With r2SCAN (VASP), we obtain for N replacing P at the coherent twin interface with (111) twin plane in indium monophosphide [F-43m, no. 216] (rotational twin, charge state 0) (remark: not checked against measurements) a segregation energy at the site closest to the fault plane (negative = bound) of -0.010 eV and a change in the fault energy per 1% of sites (of the P sites, estimated for a dilute random solution) of -0.3 mJ/m².
With HSE06 on r2SCAN geometries (VASP), we obtain for C on Ga's site at the extrinsic stacking fault on (111) in GaAs [F-43m] (charge +1) (remark: not checked against measurements; uncertain by about 0.005 eV from the potential step across the fault) a dopant segregation energy at the site closest to the fault plane, taken from the side of the polar fault with the lower dopant energy, negative values meaning segregation is favored of -0.017 eV and a dopant segregation energy at the most favorable site near the fault, taken from the side of the polar fault with the lower dopant energy, negative values meaning segregation is favored of -0.033 eV.
Calculations on substitutional Cr on the Ru site at the maximum of the generalized stacking fault energy (GSFE) curve for 1/3[-12-10] slip on the (10-10) plane in elemental ruthenium [P6₃/mmc, no. 194] with PBEsol on r2SCAN geometries (remark: not checked against measurements; the reference site may not be converged; this method finds another magnetic state) yield a segregation energy at the site closest to the fault plane (negative = bound) of 0.105 eV and a minimum segregation energy among sites near the fault, negative if attractive of -0.167 eV.
Calculations on Si_Al at the inversion domain boundary with the IDB* structure on the (10-10) plane in aluminium nitride [P6₃mc, no. 186] (net charge +1 e) with PBEsol on r2SCAN geometries (remark: not checked against measurements) yield a segregation energy at the site closest to the fault plane (negative = bound) of 0.038 eV and a minimum segregation energy among sites near the fault, negative if attractive of -0.093 eV.